{"compound": "fluorite-type Al2Cu", "space_group": "Fm-3m", "system": "Sn(Al), 1 in every 16 substituted", "method": "SCAN", "D(E) averaged from about 0.4 eV below to about 0.4 eV above EF [states/eV per atom]": 0.263}
{"compound": "zinc germanium dinitride (ZnGeN2)", "space_group": "P3m1", "system": "(11-20) face, 4.8 Å thick film", "method": "PBEsol", "E_vac − E_CBM [eV]": 5.08}
{"compound": "SnGe5Si2", "space_group": "P3m1", "system": "V(Si) (q = 0) (next to 1 Ge and 3 Sn), periodic cell with 32 atoms", "method": "GFN1-xTB (tight binding)", "D(E) averaged from about 0.4 eV below to about 0.4 eV above EF [states/eV per atom]": 0.302}
{"compound": "gamma-YPS", "space_group": "P21/c", "system": "(010) face, 5.4 Å thick film", "method": "AM05", "E_vac − E_CBM [eV]": 1.97}
{"compound": "YTiGe", "space_group": "P4/nmm", "system": "V(Ti) (q = 0), periodic cell with 24 atoms", "method": "rev-vdW-DF2", "D(E) averaged from about 0.4 eV below to about 0.4 eV above EF [states/eV per atom]": 1.180}
{"compound": "MgZn4O5", "space_group": "I4/mmm", "system": "(110) surface, 4.3 Å film", "method": "r2SCAN+D3(BJ)-ATM", "valence band maximum below the vacuum level [eV]": 5.10}
{"compound": "AgCuZn2", "space_group": "P4/mmm", "method": "PBE", "theoretical band gap [eV]": 0.00}
{"compound": "GaAlNAs", "space_group": "P3m1", "system": "(11-20) face, 7.0 Å thick film", "method": "LDA", "theoretical band gap [eV]": 0.99}